| Compound | Symmetry | Theory | Mean atomic volume [Å^3/atom] |
|---|---|---|---|
| Hf₃Si₃As₂Te | Pnma | r²SCAN | 18.6 |
| HfZrOs₄Si₂ | P4/mmm | r²SCAN | 14.9 |
| Fe₃Pd₂Au | C2/m | r²SCAN | 14.2 |
| Sc₂PN | P6₃/mmc | r²SCAN | 14.8 |